First-principles data

Q: What does HSE06 on r2SCAN geometries give for the nearest metal to an H on metal at an O vacancy holding one H (charge +1) in a-InGaZnO₄ (remark: such values missed their lab check; a learned potential made the glass; some sites include a lasting rearrangement of the glass)?
A: The size of the quadrupole coupling C_Q of ⁷¹Ga (mean over 22 sites where that is Ga) is 14.9 MHz, the size of the quadrupole coupling C_Q of ⁷¹Ga (lowest of 22 sites where that is Ga) is 5.6 MHz, the size of the quadrupole coupling C_Q of ⁷¹Ga (highest of 22 sites where that is Ga) is 22.1 MHz, the scatter (1σ) of the size of the quadrupole coupling C_Q of ⁷¹Ga (over 22 sites where that is Ga) is 4.8 MHz, the size of the quadrupole coupling C_Q of ⁷¹Ga (mean over the 15 sites where it's bonded to 3 O and 1 H) is 13.3 MHz and the size of the quadrupole coupling C_Q of ⁷¹Ga (mean over the 7 sites where it's bonded to 4 O and 1 H) is 18.3 MHz.